Calculated properties

neutral He atom interacting with a neutral Fe atom in vacuum, lowest state found, E(AB) − E(A) − E(B) by scalar-relativistic CCSD(T) (remark: not checked against measurements) => pair potential V(r) at r = 0.6 Å 69.68 eV, pair potential V(r) at r = 0.7 Å 42.15 eV, pair potential V(r) at r = 0.8 Å 25.97 eV, pair potential V(r) at r = 0.9 Å 16.15 eV, pair potential V(r) at r = 1 Å 10.20 eV, pair potential V(r) at r = 1.1 Å 6.643 eV
neutral O atom interacting with a neutral As atom in vacuum, lowest state found, E(AB) − E(A) − E(B) by scalar-relativistic ωB97M-V (remark: not checked against measurements) => pair potential V(r) at r = 0.15 Å 8899.1 eV, pair potential V(r) at r = 0.2 Å 5087.4 eV, pair potential V(r) at r = 0.25 Å 3241.1 eV, pair potential V(r) at r = 0.3 Å 2182.6 eV, pair potential V(r) at r = 0.35 Å 1479.2 eV, pair potential V(r) at r = 0.4 Å 1027.7 eV
an isolated pair of neutral H and P atoms, lowest electronic state found, relative to the separate atoms by scalar-relativistic CCSD(T) (remark: not checked against measurements) => pair potential V(r) at r = 0.25 Å 252.3 eV, pair potential V(r) at r = 0.3 Å 178.4 eV, pair potential V(r) at r = 0.35 Å 132.3 eV, pair potential V(r) at r = 0.4 Å 100.7 eV, pair potential V(r) at r = 0.45 Å 77.58 eV, pair potential V(r) at r = 0.5 Å 59.84 eV
neutral Li atom interacting with a neutral Sb atom in vacuum, lowest state found, E(AB) − E(A) − E(B) by scalar-relativistic Hartree-Fock (remark: not checked against measurements) => pair potential V(r) at r = 1.4 Å 9.961 eV, pair potential V(r) at r = 1.5 Å 7.398 eV, pair potential V(r) at r = 1.6 Å 5.302 eV, pair potential V(r) at r = 1.8 Å 2.575 eV, pair potential V(r) at r = 2 Å 0.988 eV, pair potential V(r) at r = 2.2 Å -0.022 eV